Calculated properties

According to r²SCAN+D3(BJ), Se substituting for S (site 1 of 4) in WSnS2Te2 [P1] (1 in 8) has an average DOS within approximately ±0.4 eV of the Fermi level of 0.304 states/eV per atom.

At the HSE level, Se_Ge in nickel germanate [#227] (1 in every 8 substituted) shows a calculated largest spacing between adjacent energy levels near the Fermi level of 2.746 eV, a calculated HOMO-LUMO gap of 2.746 eV, a cell spin magnetic moment of 32 μB and a maximum atom-resolved spin moment of 1.742 μB.

At the vdW-DF2 level, Ca₂PdCuAl₄(010) surface [#38] (film 6.2 angstroms in thickness) (remark: doubtful: it includes the strain energy of another functional's geometry) shows a surface energy γ of 0.94 J/m².

According to GGA-PBEsol, Sn_Si (4-fold site) in Ca₂CuZn₄Si₃ [#21] (1 in every 9 substituted) has an average DOS within approximately ±0.4 eV of the Fermi level of 0.259 states/eV per atom.

According to HSEsol, a (101)-cut slab of Sc₃CuAl₂ (around 12 Å thick, {310} surface in the parent cubic setting, substitutional Ga on the outermost Al sites) has an average DOS within approximately ±0.2 eV of the Fermi level of 0.397 states/eV per atom.

According to r²SCAN+rVV10, a 2D form of SnAt₂ [#186] (1 layer thick) has a cleaving energy of 0.23 J/m².

At the r²SCAN level, Rb substituting for Ba in BaLa2O4 [Fd-3m] (1 in 4) shows a substitution energy of 4.75 eV.

At the PET-OMat-S (machine-learned potential) level, VRh(001) surface [#10] (film 13.0 angstroms in thickness) shows a surface energy γ of 2.19 J/m².

At the PET-OMat-S (machine-learned potential) level, Si_Bi in KBiO₂ [#15] (1 in every 8 substituted) shows a substitution energy of -3.37 eV.

According to BLYP, N substituting for B in Cr2NiB2 [P4/mbm] (1 in 16) (remark: doubtful: it includes the strain energy of another functional's geometry) has a substitution energy of 1.91 eV.

According to r²SCAN, BaMgSe₂O₈ [#148] (remark: doubtful) has a harmonic mean of the directional hole effective masses of 2.797 m_e.

According to GGA-PBEsol, FeRh₄Si₂(10-11) surface [#166] (film 3.5 angstroms in thickness) has a surface energy γ of 2.26 J/m².

According to r²SCAN, neutral Pd_Sc in ScPd₂In₂ [#164] (30-atom supercell, referenced to the pure elements) has a defect formation enthalpy ΔH_f of 1.80 eV.

At the r²SCAN+rVV10 level, neutral Nb_Fe in Nb₅Fe₄Si₄ [#87] (26-atom supercell, referenced to the pure elements) (remark: doubtful: the cells may be in different spin or electronic states, so their differences needn't come from the stated change) shows a defect formation enthalpy ΔH_f of 0.62 eV.

At the BLYP level, Mn_Cr in Cr₂Rh [#227] (1 in every 16 substituted) (remark: doubtful: it includes the strain energy of another functional's geometry) shows a substitution energy of -0.01 eV.

At the HISS level, the (010) surface of Mg3ZnO4 [Cm] (8.2 Å film) shows an E_vac − E_VBM of 7.15 eV.

At the LDA level, Ca₃PdAg₂ [#123] shows an average DOS within approximately ±0.4 eV of the Fermi level of 0.555 states/eV per atom.

According to LDA, Mn substituting for Si (next to 3 Ge and 1 Sn) in Sn5Ge4Si3 [P3m1] (1 in 9) (remark: doubtful) has a substitution energy of 1.72 eV.

According to r²SCAN, neutral V_Ir in Ti₂IrGe₂ [#128] (supercell size: 40 atoms) has an average DOS within approximately ±0.4 eV of the Fermi level of 0.677 states/eV per atom.

At the HSE06+SOC level, a neutral Re vacancy in Rb2ReBr6 [Fm-3m] (36-atom cell) (remark: not the ground state; doubtful: the moment doesn't fit the electron count, so bands are partly filled on this k-mesh) shows a calculated largest spacing between adjacent energy levels near the Fermi level of 1.410 eV, a cell spin magnetic moment of 11.51 μB, a maximum atom-resolved spin moment of 2.489 μB and a largest single-atom μ_orb (magnitude) of 0.215 μB.

According to r²SCAN, Te_S (next to 1 Cu and 3 Ti) in Cu₂Ti₃CrS₈ [#166] (1 in every 16 substituted) (remark: not the ground state) has a substitution energy of 1.73 eV.

According to GGA-PBEsol, Ca₄S₃ [#166] has an average DOS within approximately ±0.2 eV of the Fermi level of 0.257 states/eV per atom.

At the r²SCAN level, half-Heusler NaCdAs(110) surface (film 9.2 angstroms in thickness) shows an E_vac − E_VBM of 3.71 eV.

According to HISS, In substituting for Ge in Ta2V2GeSi [P4mm] (1 in 4) has an average DOS within approximately ±0.4 eV of the Fermi level of 0.310 states/eV per atom.

According to HSE, a neutral Cd interstitial in CdZn3S2Te2 [Cm] (32-atom cell) has a calculated largest spacing between adjacent energy levels near the Fermi level of 0.366 eV and a calculated HOMO-LUMO gap of 0.000 eV.

At the HISS level, a (110)-cut slab of YAu₂In (about 7 Å thick, with copper in place of the outermost gold) shows a calculated E_g of 0.00 eV.

According to HSE12, EuZnSbF(100) surface [#129] (film 8.5 angstroms in thickness) has a net spin moment of 1.75 μ_B/atom.

According to r²SCAN, La₄Y₄Sc [#139] has a heat of formation of 0.05 eV per atom.

According to HSE, neutral V_Sr (3-fold site) in Sr₅Pd₂Ag [#69] (32-atom supercell, referenced to the pure elements) (remark: doubtful: it includes the strain energy of another functional's geometry) has a defect formation enthalpy ΔH_f of 1.18 eV.

According to HSE, Al_Ti in zinc hexafluorotitanate [#163] (1 in every 6 substituted) has a calculated largest spacing between adjacent energy levels near the Fermi level of 5.825 eV, a calculated HOMO-LUMO gap of 0.767 eV, a cell spin magnetic moment of 1 μB and a maximum atom-resolved spin moment of 0.150 μB.

According to HISS, a (100)-cut slab of indium phosphide (film thickness ~14 Å) has a calculated E_g of 2.18 eV.

At the HSE12s level, the (11-20) surface of BaTiH4 [R-3m] (3.4 Å film) (remark: doubtful) shows a conduction band minimum below the vacuum level of 1.50 eV.